Simulation summary

Calculations on Mg2Cd2ZnTe5 (Cm) with LDA yield a computed direct gap Eg,dir of 1.336 eV.
Calculations on Co4AgIr (P4/mmm, tetragonal) with r2SCAN yield a theoretical density of 11.67 g cm⁻³, a ⟨dNN⟩ of 2.511 angstrom, a cell length a of 2.637 angstrom, a lattice parameter c of 10.97 angstrom and a mean distance d_avg of the 12 nearest atoms from the Ir site of 2.623 angstrom.
With HSE06, we obtain for MgCdZnSe3 (P63mc, hexagonal) (under 1.5 GPa) a strong optical absorption onset E_onset at 10 μm⁻¹ of 3.793 eV, a reflectivity R(λ = 589 nm) of 17.31 %, a refractive index n (λ = 589 nm) of 2.425, a 589 nm extinction coefficient of 0.003, a refractive index n (λ = 193 nm) of 2.377 and a 193 nm extinction coefficient of 1.458.
Calculations on Ag2TeCl6 (R-3) (-0.5% biaxial strain in the (11-20) plane) with rev-vdW-DF2 yield a computed bandgap energy of 2.28 eV.